Calculations on Al3IrHf3Si2(10-10) surface in P-62m (5.7 Å thick layer) with r²SCAN+D3(BJ) yield a density of states within about 0.2 eV of the Fermi level of 0.367 states/eV per atom.
With PBEsol, we obtain for HgSbP in P3m1 a density of states within about 0.2 eV of the Fermi level of 0.298 states/eV per atom and a mean Fermi velocity of 9.459 10⁵ m/s.
With PET-MAD-S 1.6+D3(BJ) (machine-learned potential), we obtain for a 2D form of Zr2HfS6 in P-31m (layer number N = 1) a cleavage energy of 0.35 J/m².
Calculations on SrScAgTe3 in P21/m with r²SCAN-L yield a hole mass (harmonic mean over directions) of 0.397 m_e.